DFT results

V$_{2}$Ir$_{5}$Mn (space group Amm2) was studied in DFT-r2SCAN (remark: doubtful), where its density of states within about 0.2 eV of the Fermi level equals 0.598 states/eV per atom, its spin polarisation near the Fermi level equals -17.48 % and its largest spin moment on one atom equals 3.293 μB. Within SCAN, MgLaLuO$_{4}$ (space group Aem2) is found to have an electron effective mass of 1.21 electron masses. LuAuO$_{2}$ (space group R$\bar{3}$m) was studied in r2SCAN+D3(BJ), where its theoretical smallest direct gap equals 2.973 eV. Within rev-vdW-DF2, HfNbSnS$_{6}$ (space group P$\bar{3}$1c) is found to have a density of states within about 0.4 eV of the Fermi level of 0.251 states/eV per atom and an energy relative to the P312 order of 1.344 meV/atom. Cs$_{3}$VTe$_{4}$ (space group I$\bar{4}$3m) was studied in DFT-HSE06, where its volume equals 48.5 Å³ per atom. Within SevenNet-0 (machine-learned potential), AgCuS (space group Cmcm) (-3% equibiaxial strain in (001)) (remark: without LO-TO splitting) is found to have a highest zone-center phonon of 311 cm⁻¹. Sc$_{2}$MnAg (space group P4/mmm) was studied in SevenNet-0 (machine-learned potential) (remark: without LO-TO splitting), where its highest zone-center phonon equals 204 cm⁻¹. Within DFT (LDA), NbMoSe$_{4}$ (space group Amm2) is found to have a density of states within about 0.4 eV of the Fermi level of 0.417 states/eV per atom.